Calculated properties

* tetragonal Sr₂TiSnO₆ (#87): LDA (remark: doubtful: it includes the strain energy of another functional's geometry) mixing enthalpy with respect to I4/mcm SrTiO₃ and I4/mcm SrSnO₃ 4.210 meV/atom